Simulation summary

r2SCAN+rVV10 run on Sc4SbS3 (No. 194), Mn on the Sb site, 1 in 6 finished: density of states within about 0.4 eV of the Fermi level = 0.488 states/eV per atom, spin polarisation near the Fermi level = -1.52 %, net spin moment of the cell = 4.334 μB, largest spin moment on one atom = 4.488 μB
DFT (PBEsol) run on SbVO4 (I41md), neutral O vacancy (next to 2 Sb and 1 V), 24-atom cell finished: density of states within about 0.4 eV of the Fermi level = 0.311 states/eV per atom, spin polarisation near the Fermi level = 87.14 %, net spin moment of the cell = 5.997 μB, largest spin moment on one atom = 1.401 μB
DFT (PBEsol) run on Al3ZrHf12 (No. 123), neutral C interstitial defect, 32-atom cell finished: density of states within about 0.4 eV of the Fermi level = 0.922 states/eV per atom
r2SCAN+SOC run on GaRhIrTi (No. 119), neutral Ga monovacancy, 32-atom cell finished: density of states within about 0.4 eV of the Fermi level = 0.340 states/eV per atom